{"formula": "4H-SiC", "case": "Fe_Si center, 4H structure, h site of the Si sublattice, 1e20 uncharged defects per cm³, mean over all directions", "xc": "PBEsol (partly with r2SCAN force constants) + T-matrix and Boltzmann transport", "remark": "the same calculation in r2SCAN missed its lab check; from a small supercell, whose images affect the defect strongly", "κ_lat(200 K) [W/(m·K)]": 426, "κ_lat(400 K) [W/(m·K)]": 167, "κ_lat(600 K) [W/(m·K)]": 109}